Hf₈AlGaGe₂B₄ (Imm2, #44) by PET-OMat-S (machine-learned potential) → Θ_D (elastic) 335.3 K
CaCuW2O8 (P-1) by r²SCAN+D3(BJ)-ATM → maximum local spin moment 0.684 μB
RuRhTe₄ (P2₁/c, #14), v_Te⁰ (next to 2 Rh, 1 Ru and 1 Te), 24-atom cell by r²SCAN+SOC → D(E) averaged from about 0.4 eV below to about 0.4 eV above E_F 0.379 states/eV per atom
CdHgOSe (Pca21), Au substituting for Hg, 1 in 8 by optB88-vdW → D(E) averaged from about 0.4 eV below to about 0.4 eV above E_F 0.169 states/eV per atom